Simulation summary

Formula, Symmetry, Case, Functional, Calculated band gap [eV]
Nb6Ti2Zr, "Fmmm, no. 69", -, AM05, 0.00
Cd4Se3Te, "Pmmm, no. 47", -, hybrid DFT (HSE06), 0.00
BaMg2N2, P-3m1, at 3 GPa, r2SCAN0, 2.84
Au2CoRu, "I-4m2, no. 119", in the RuRhAu2 lattice, hybrid DFT (HSE06), 0.00
YAu5, P4/mmm, -, vdW-DF, 0.00
HfPtS6V, "P3m1, no. 156", -, hybrid DFT (HSE06), 0.00
Cd2Hg2S5Zn, "I-4m2, no. 119", (001) in-plane biaxial strain of -0.5%, DFT (r2SCAN), 0.88
MgLuAlO4, Imma, "+2% uniaxial strain along [010], other dimensions held", hybrid DFT (HSE06), 4.86